When the (110) surface plane of Heusler MnNi2Sb (4.2 Å film) is calculated with RPBE, the net magnetic moment μ is 1.25 Bohr magnetons per atom.
When the (100) surface plane of orthorhombic Cs2ZrPAs [No. 71] (10.4 Å film) is calculated with LDA, the density of states within about 0.2 eV of the Fermi energy is 0.843 states/eV per atom.
When the (001) surface plane of thenardite (disodium sulfate) [No. 70] (12.3 Å film) is calculated with PBEsol, the ionization potential (IP) is 7.02 eV.
When a sheet of Si3H [P-3m1] (1 layer) is calculated with WC, the ionization potential (IP) is 4.58 eV.
When Nb6AsP5 [C2] is calculated with PBE, the theoretical E_LUMO − E_HOMO is 0.000 eV.
We ran r²SCAN on the (11-20) surface plane of rhombohedral Ta2Nb2C3 [No. 160] (7.8 Å film) (remark: doubtful: it includes the strain energy of another functional's geometry) and found that its γ_surf is 3.47 J m⁻².
We ran r²SCAN on a neutral Ru monovacancy (V_Ru) in orthorhombic Ru2Pt [No. 71] (27-atom cell) and found that its mean radial displacement of the defect's first coordination shell (positive outward) is 0.007 Å and its maximum change in position of a host atom is 0.080 Å.
We ran PBE+D3 on monoclinic indium(II) selenide [No. 12] (remark: doubtful: it relaxed to a cell whose proportions differ from the given one's by over 8%) and found that its mean atomic volume is 28.0 Å^3/atom.
We ran PBEsol on a neutral Co monovacancy (V_Co) in L10 CoPt (32-atom cell) (remark: doubtful) and found that its net μ_spin per cell is 35.43 Bohr magnetons.
When SiSn [R-3m] is calculated with HSE06@PBE, the theoretical Eg is 0.94 eV.
We ran GFN1-xTB (tight binding) on hexagonal Nb3S4 [No. 176] and found that its density of states within about 0.4 eV of the Fermi energy is 0.746 states/eV per atom.
We ran PBE on the (11-20) surface plane of trigonal BaMg2P2 [No. 164] (11.0 Å film) and found that its γ_surf is 0.73 J m⁻².
We ran WC on a (010)-oriented film of PdIn2 (about 7 Å thick ({100} on the underlying tetragonal axes), with Au for the outermost In) and found that its vacuum work function is 4.67 eV.
When the (100) surface plane of orthorhombic ordered SnS0.5Se0.5 [No. 31] (6.2 Å film) is calculated with HSE06, the theoretical Eg is 1.19 eV.
When the (111) surface of YB6 [Pm-3m] (11.8 Å film) is calculated with PBE, the average nearest-neighbour interatomic distance is 1.805 Å, the film thickness t from the outermost nuclear positions is 10.16 Å and the shortest nearest-neighbor distance is 1.612 Å.
When a neutral Zn monovacancy (V_Zn) in trigonal zinc silicon nitride (ZnSiN2) [No. 156] (36-atom cell, from the pure elements) is calculated with PBE+D3 (remark: doubtful: it includes the strain energy of another functional's geometry), the energy of formation is 2.98 eV.